NbInS2, (11-20) film, about 8 Å thick, with Sb for the outermost Nb by hybrid DFT (HSE06) → near-Fermi-level density of states (DOS, window half-width ≈ 0.2 eV) 0.066 states/eV per atom
AgAuSc, (100)-oriented film, about 9 Å thick by HISS+SOC → calculated bandgap energy 0.00 eV
Si(001) slab [C2/m, no. 12], 12.5 Å film, hydrogen-capped by DFT (r2SCAN) → ionisation energy 4.60 eV
Sn<sub>2</sub>Sr<sub>3</sub>BaO<sub>8</sub> [Amm2, no. 38] by rigid-ion Morse (force field) → elastic Debye temperature θ<sub>D</sub> 404.1 K
Sn<sub>2</sub>NiCu<sub>5</sub> [Pmm2, no. 25] by DFT (r2SCAN) → ρ 9.276 g/cm³, average nearest-neighbour interatomic distance 2.604 Å, unit-cell edge length a 4.306 Å, cell parameter along the b axis 5.356 Å, cell parameter along the c axis 4.764 Å, mean nearest-neighbour (NN) distance of copper for a coordination number of 12 2.686 Å
LiCu2TaSe4 [P-42m] by DFT-PBEsol → heat of formation -0.64 eV/atom
Na2MnTeO6 [R3], V substituting for Mn, 1 in 4 by DFT-PBEsol (remark: doubtful: the moment doesn't fit the electron count, so bands are partly filled on this k-mesh) → net magnetic moment of the simulation cell (spin only) 9.778 Bohr magnetons, maximum local spin moment 2.471 Bohr magnetons
GaRh<sub>2</sub>Mn(110) slab [Fm-3m, no. 225], 10.6 Å film by HISS → near-Fermi-level density of states (DOS, window half-width ≈ 0.2 eV) 0.211 states/eV per atom, spin polarization around the Fermi energy -25.42 %, maximum local spin moment 4.474 Bohr magnetons
Pb<sub>2</sub>OClI [C2/m, no. 12], fluorine-on-oxygen substitution, 1 in 6 by DFT-PBEsol → calculated largest energy gap near the Fermi level 1.579 eV, calculated HOMO-LUMO gap 0.000 eV
NiPdCaSrAs<sub>4</sub> [P1, no. 1] by vdW-DF3-opt2 (remark: doubtful: it includes the strain energy of another functional's geometry) → ΔE<sub>mix</sub> vs. Amm2 Sr<sub>2</sub>PdNiAs<sub>4</sub> and Amm2 Ca<sub>2</sub>PdNiAs<sub>4</sub> 3.430 meV/atom
Y2ZnSn [P21/m], (010) surface, 8.4 Å film by SOGGA → near-Fermi-level density of states (DOS, window half-width ≈ 0.2 eV) 0.947 states/eV per atom
TlBeCl<sub>3</sub>(110) slab [C2/m, no. 12], 6.8 Å film by DFT-PBEsol → CBM depth below vacuum 2.53 eV
Ga3AlAs2Sb2 [P1], Si substituting for Ga (site 2 of 3), 1 in 12 by hybrid DFT (HSE06) (remark: doubtful: it includes the strain energy of another functional's geometry) → ΔE<sub>sub</sub> 1.28 eV
Ga<sub>3</sub>Co<sub>6</sub>Fe [P2<sub>1</sub>/m, no. 11] by DFT-PBEsol → B<sub>0</sub> 203 GPa
Al<sub>4</sub>InSb<sub>5</sub>(100) slab [I-4, no. 82], 4.9 Å film by DFT-PBEsol → ionisation energy 4.46 eV
AlSCl [P3m1, no. 156], free-standing 2D crystal, 1 layer by SG4 → calculated E<sub>g</sub>^dir 3.695 eV